Within hybrid DFT (HSE06), Pb₃CdS₂Se₂ (#160) is found to have a theoretical smallest direct gap of 0.926 eV.